According to r2SCAN meta-GGA, Mn6Co5Ge (Cmmm, No. 65) (remark: doubtful: it includes the strain energy of another functional's geometry) has a heat of formation of -0.21 eV atom⁻¹.

At the HSE06 hybrid DFT level, the (100) surface of Pb2HgS3 (C2/m) (12.0 Å film) shows a calculated smallest valence-to-conduction band gap at the same k-point of 1.849 eV.

According to DFT (PBEsol), a neutral Mn vacancy in TiMn2 (Fd-3m) (24-atom cell, Mn-rich) has a formation enthalpy of 2.32 eV.

According to r2SCAN+rVV10, a (110)-oriented surface of Ni3AgAl4 (P4/mmm, No. 123) (slab thickness = 8.1 Å) has a workfunction of 4.76 eV.

At the HSEsol level, a substitutional S impurity at the Se site in MoCu3Se4 (P-43m, No. 215) (substituted fraction x = 1/16) shows a near-Fermi-level density of states (DOS, window half-width ≈ 0.4 eV) of 0.585 states/eV per atom.

At the HSE06 hybrid DFT level, a substitutional Co impurity at the Fe site in LaFeCN (P4/nmm, No. 129) (substituted fraction x = 1/8) (remark: doubtful: the cells may be in different spin or electronic states, so their differences needn't come from the stated change) shows an energy of substitution of -1.45 eV.

At the HSE06 hybrid DFT level, a (110)-oriented surface of Ir3Ni (P4/mmm, No. 123) (slab thickness = 7.6 Å) (remark: doubtful: it includes the strain energy of another functional's geometry) shows a surface energy per unit area of 3.35 J/m2.

At the DFT-LDA level, Ag2Al3 (P-3m1) shows a near-Fermi-level density of states (DOS, window half-width ≈ 0.4 eV) of 0.329 states/eV per atom.

According to DFT-LDA, a substitutional Te impurity at the As site (site 4 of 4) in AlB3As4 (R3m, No. 160) (substituted fraction x = 1/16) (remark: doubtful: it includes the strain energy of another functional's geometry) has an energy of substitution of 1.77 eV.

At the DFT (PBEsol) level, a neutral Mg vacancy in MgRhNiIn (F-43m) (32-atom cell, from the pure elements) (remark: doubtful) shows a formation enthalpy of 2.44 eV.

According to DFT (PBEsol), a substitutional As impurity at the Si site in beta-magnesium orthosilicate (substituted fraction x = 1/4) (remark: doubtful: two programs disagree under PBEsol) has an energy of substitution of 6.07 eV.

At the HISS level, a neutral Pt vacancy (site 3 of 3) in La2Pt4ZnGa3 (P-4m2) (30-atom cell) shows a near-Fermi-level density of states (DOS, window half-width ≈ 0.4 eV) of 0.500 states/eV per atom.